DFT-PBEsol predicts that SnGe7Si2 (space group R3m) has an a-axis length of 4.035 angstrom and a cell length c of 49.57 angstrom.
r2SCAN+D3(BJ) predicts that β-GaS has an a-axis length of 3.575 angstrom, a cell length c of 15.53 angstrom, a calculated density of 3.933 g/cm^3, an avg. NN distance r_NN of 2.325 angstrom and a mean spacing of neighbouring layers of 7.765 angstrom. In experiments on it, a = 3.586 Å (GaS type) and the density is 3.75 g/cm³ (hexagonal).